DFT results

When a Mg atom occupying a Ga lattice site paired with a Si atom occupying a Ga lattice site (Mg_Ga–Si_Ga) in wurtzite gallium mononitride (charge 0, C1 symmetry, atom: the defect's Si, with 4 N as neighbours) is calculated with r²SCAN, the single-atom (Einstein) wavenumber (stiffest axis, with all other atoms held) is 571 cm-1, the single-atom (Einstein) wavenumber (middle axis, with all other atoms held) is 531 cm-1 and the single-atom (Einstein) wavenumber (softest axis, with all other atoms held) is 521 cm-1.
When the vacancy paired with interstitial H (V_C–Hᵢ) in diamond (carbon) (overall spin moment 0 μB when the defect charge is +1, 1 μB when it is 0) is calculated with HSE06 (remark: may be a broken-symmetry spin state), the mass-weighted displacement ΔQ between the charge states (+1/0) is 0.36 amu^½ Å and the largest displacement of an atom between the charge states (+1/0) is 0.05 Å.
When a N atom occupying an O lattice site paired with interstitial H (N_O–Hᵢ) in monoclinic gallium sesquioxide (O site type: 3 × Ga at mean 1.91 Å, spin polarization 1 μB at q = +3 and 0 μB at q = +2, metastable minimum used for q = +2) is calculated with HSE06 (remark: the pair isn't bound at some charges; such energies were too low in their lab check), the vertical emission energy if radiative (electron capture at charge +3) is 0.82 eV and the vertical photoionization energy (electron release from charge +2) is 4.15 eV.
When Y on Hf's site next to Y on Hf's site in monoclinic HfO2 (space group P21/c) (charge -1, spin 1/2, about C1 symmetry, nucleus: O with 1 Hf at 2.09 Å and 2 Y at 2.26 to 2.33 Å, with the most spin) is calculated with DD-PBE0 on HSE06 geometries (remark: a lower, rearranged state exists), the isotropic ¹⁷O hyperfine coupling a is -39.2 MHz, the axial ¹⁷O hyperfine coupling b (A∥ = a + 2b) is -120 MHz, the quadrupole coupling eQVzz/h of ¹⁷O is -14.9 MHz and the net spin on the atom (in its Voronoi cell) is 0.812 electrons.
When P bound to the W vacancy in tungsten monocarbide (space group P6̄m2) (P with 3 C and 1 W neighbors) is calculated with r²SCAN, the shortest P-C distance is 1.92 Å, the shortest P-W distance is 2.40 Å and the distance of P from the nearest ideal W site (a vacated one) is 0.53 Å.
When a regular Si-O bond near the interface of SiO2 on GaN(1-100) (1.3 Å into the amorphous SiO2 from interface 1, total charge 0, reaction: Si-O + HF → Si-F + H-O) is calculated with HISS + transition-state theory with a kT/h prefactor (remark: one path at one site in one model; an end point may not be fully relaxed; not checked against measurements), the log10 of the zero-point-corrected forward rate per second (at 125 °C) is -9.5, the log10 of the zero-point-corrected forward rate per second (at 400 °C) is -0.1, the log10 of the zero-point-corrected reverse rate per second (at 125 °C) is 3.7 and the log10 of the zero-point-corrected reverse rate per second (at 400 °C) is 7.7.
We ran DD-RSH-CAM on a Hf atom occupying an Al lattice site (Hf_Al) in ordered Ga₀.₅Al₀.₅Sb (space group P4̄m2) (alloy with an ordered atomic arrangement) and found that its distance from the Hf atom to its nearest neighbour, Sb (charge +1) is 2.78 Å, its displacement of the Hf atom from the lattice site (charge +1) is 0.04 Å, its distance from the Hf atom to its nearest neighbour, Sb (charge 0) is 2.78 Å and its displacement of the Hf atom from the lattice site (charge 0) is 0.04 Å.
We ran r2SCAN on HSE06 geometries on a Mg atom occupying a Si lattice site paired with interstitial Na (Mg_Si–Naᵢ) in α-quartz silicon(IV) oxide (space group P3₂21) (charge 0, spin 1/2, about C1 symmetry, nucleus: Si with 4 O at 1.60 to 1.62 Å, 3.47 Å from the atom with the most spin) and found that its net spin on the atom (in its Voronoi cell) is 0.002 electrons.
When an O atom (of a hydroxyl; neighbours Zn at 2.03 Å (which has 5 O), Zn at 2.05 Å (4 O), In at 2.26 Å (6 O); H at 0.969 Å; 0.97 Å from the defect) at interstitial H (charge +1; as a hydroxyl; nearest metals Zn at 2.4 Å, Zn at 2.4 Å, Zn at 2.5 Å, Zn at 2.6 Å and In at 2.8 Å) in non-crystalline In-Zn oxide of metal composition In:Zn = 1:2 (convolved with a 1 eV broadening function, energies calibrated on the observed peak of ZnO) is calculated with LAK with a full core hole on r2SCAN geometries (remark: such values missed their lab check; a learned potential made the glass), the onset of the O K-edge absorption (where the cross-section reaches 0.25 Mb) is 533.18 eV, the centroid of the O K-edge absorption (over 528 to 548 eV) is 539.22 eV, the peak energy of the O K-edge absorption (1st of 3 peaks) is 535.4 eV, the peak energy of the O K-edge absorption (2nd of 3 peaks) is 537.1 eV and the peak energy of the O K-edge absorption (3rd of 3 peaks) is 539.1 eV.
We ran HSE06 on a Si dangling bond (backed by two Si and one Ge) with N in place of the Si near the interface of SiO2 on Si0.5Ge0.5(001) strained to Si (0.8 Å into the Si0.5Ge0.5 from interface 2) (remark: one site in one model; not checked against measurements) and found that its passivation reaction energy (negative if exothermic) exchanging atoms with N2 molecules and Si (Fermi level at mid-gap of Si0.5Ge0.5) is -0.14 eV.
We ran r2SCAN+rVV10 on 2H-MoSe₂ (P63/mmc) doped on the Se site to F/(F + Se) = 6.25% (2.0×10²¹ cm⁻³) (bulk layered crystal, periodic array of neutral dopants, at the undoped r2SCAN+rVV10 lattice, a competing form, site symmetry 3m) (remark: not checked against measurements) and found that its energy relative to the preferred form with site symmetry m is 0.14 eV, its mean nearest-neighbor distance of F is 2.279 Å, its displacement of F from the lattice site is 0.40 Å and its magnetic moment per dopant is 1 μB.
When a single Au adatom at an A step (with a square microfacet) of Zr(0001) is calculated with transition-state theory on PBEsol (remark: the same calculation in r2SCAN+rVV10 missed its lab check on barriers), the rate per path of hopping along the step's foot (25 °C) is 290000 s⁻¹, the rate per path of hopping along the step's foot (100 °C) is 6.7e+06 s⁻¹, the rate per path of hopping along the step's foot (250 °C) is 2.4e+08 s⁻¹ and the rate per path of hopping along the step's foot (400 °C) is 1.7e+09 s⁻¹.
We ran r²SCAN on beryllium selenide (space group F4̄3m) (stretched along [100], otherwise unconstrained) (remark: past the first instability in r2SCAN) and found that its strain energy (at 45% tensile strain) is 992.2 meV/atom, its strain energy (at 47.5% tensile strain) is 1083.9 meV/atom, its strain energy (at 50% tensile strain) is 1176.4 meV/atom, its strain energy (at 52.5% tensile strain) is 1269.3 meV/atom, its strain energy (at 55% tensile strain) is 1362.0 meV/atom and its strain energy (at 57.5% tensile strain) is 1453.9 meV/atom.
When the band of the in-plane vibration of H bonded to three Ir (the higher in wavenumber of 2 such; one mode per cell) at the reacting site after the step Ru(EtCp)2 → C14H17Ru* + H* (Ru(EtCp)2 dissociates at a C-H bond of an ethyl's CH3) on clean Ir(111) (computational cell 1.0 nm² in area) is calculated with r2SCAN+rVV10 (remark: not checked against measurements; the product may have lower forms), the infrared intensity (per cell, field normal to the surface) is 0.0 km/mol.
We ran DD-r2SCAN + one-dimensional multiphonon theory with HSE06 coupling on interstitial H paired with an O self-interstitial (Hᵢ–Oᵢ) in bixbyite diindium trioxide (spin-polarized, total moment 1 μB at charge state +2 and 0 μB at charge state +1, not the lowest-energy structure but a metastable one at charge state +2) (remark: the pair isn't bound at some charges; the host also self-traps holes; from an extrapolated curve; the repulsion is overstated; such values missed their lab check badly, and real capture can be far faster) and found that its direct multiphonon capture cross-section at 300 K (hole capture at charge +1) is 6.4e-22 cm².
When F on O's site in amorphous Ga-Zn oxide (Ga:Zn = 1:1) (at an O site originally bonded to Ga at 1.86 Å, Ga at 1.87 Å, Zn at 1.93 Å) is calculated with HISS (remark: a learned potential made the glass; not checked against measurements; one site in one model; includes a lasting rearrangement of the glass), the transition level below conduction band (+1/-1) is 0.28 eV.
When a Ni atom occupying a Ti lattice site (Ni_Ti) in tetragonal strontium titanium trioxide (overall spin moment 1 μB when the defect charge is -1, 2 μB when it is -2) is calculated with HISS (remark: one charge is never the lowest (negative U); depends on the cell's size; may include a distortion of the host itself), the mass-weighted displacement ΔQ between the charge states (-1/-2) is 2.71 amu^½ Å and the largest displacement of an atom between the charge states (-1/-2) is 0.17 Å.
When zirconium(III) nitride (space group Fm3̄m) (under isotropic tensile stress) is calculated with RPBE (remark: past the first instability in r2SCAN), the hydrostatic tensile stress (at 8% mean linear strain) is 32.9 GPa, the hydrostatic tensile stress (at 10% mean linear strain) is 36.1 GPa, the hydrostatic tensile stress (at 12% mean linear strain) is 38.0 GPa, the hydrostatic tensile stress (at 14% mean linear strain) is 39.0 GPa, the hydrostatic tensile stress (at 16% mean linear strain) is 39.2 GPa and the hydrostatic tensile stress (at 18% mean linear strain) is 38.9 GPa.
When the product-side complex on the gas-phase ligand-exchange pathway from MoH₂Cl₂ + AlH₃ to MoH₃Cl + AlH₂Cl (triplet state) is calculated with ωB97X-D3(BJ), the H-Al Mayer bond order (additional bond between the two reactants) is 0.43, the total Hirshfeld charge on the first reactant's atoms is -0.12 e and the net spin population on the first reactant's atoms is 1.92.
We ran DD-RSH-CAM on a Rh atom occupying an Al lattice site (Rh_Al) in CuAu-ordered Ga₀.₅Al₀.₅As (alloy with an ordered atomic arrangement) and found that its distance from the Rh atom to its nearest neighbour, As (charge -1) is 2.44 Å, its displacement of the Rh atom from the lattice site (charge -1) is 0.02 Å, its distance from the Rh atom to its nearest neighbour, As (charge -2) is 2.42 Å and its displacement of the Rh atom from the lattice site (charge -2) is 0.20 Å.
We ran PBE0-D3(BJ) on r2SCAN+rVV10 geometries on the reaction Ca-O + H2 → Ca-H + H-O of one molecule with one Ca-O bond in non-crystalline CaMgSi₂O₆ (at one 2.24 Å bond picked for a low transition state, with the attacked Ca bonded to 5 O, and the leaving O to 1 Si, 1 Mg and 1 Ca at angles of 99° and 107° to the bond) (remark: barely checked against measurements; a learned potential made the glass; other bonds change too; probably about 0.2 eV too low, to judge by coupled cluster on molecules; the search is unsure in glasses with a metal; the attacked bond doesn't fully break) and found that its transition-state energy (relative to the free gas and the empty glass) is 1.06 eV and its activation barrier (from the molecule's lowest state beside the bond) is 1.04 eV.
We ran harmonic transition-state theory on RPBE//rev-vdW-DF2 on the reaction Rh(C2H4)2(Cp)* → Rh(C2H4)2* + (Cp)* on Rh(111) precovered with 1.3 (Cp) per nm² (1.57 nm² cell) (remark: the path may rise further; only an estimate, as no saddle converged; may be too fast, as any rise to the separated fragments isn't counted; the reactant is unbound in this method, so this means little) and found that its log10 of the forward rate constant in s⁻¹ (200 °C) is 8.3, its log10 of the forward rate constant in s⁻¹ (300 °C) is 9.1 and its log10 of the forward rate constant in s⁻¹ (400 °C) is 9.8.
We ran PBEsol on the Co monomer on Ru(0001) with a quarter of the first-layer atoms replaced by Ga (remark: the added element's arrangement is assumed) and found that its distance to the nearest Ru atom (at the easiest hop's saddle) is 2.21 Å, its height above the clean surface's outermost atom (at the easiest hop's saddle) is 1.47 Å, its Bader charge (at the easiest hop's saddle) is 0.06 e and its magnitude of its Hirshfeld spin moment (at the easiest hop's saddle) is 1.69 μB.
When an Au atom occupying an Al lattice site (Au_Al) in wurtzite aluminium nitride (charge 0, spin 1, about C1 symmetry, nucleus: Al with 4 N at 1.87 to 1.89 Å, 3.22 Å from the atom with the most spin) is calculated with HSE06, the quadrupole coupling eQVzz/h of ²⁷Al is -2.62 MHz, the field-gradient asymmetry η is 0.28, the net spin on the atom (in its Voronoi cell) is 0.004 electrons, the net s spin on the atom (in its PAW sphere) is -0.002 electrons, the net p spin on the atom (in its PAW sphere) is -0.002 electrons and the net d spin on the atom (in its PAW sphere) is 0.004 electrons.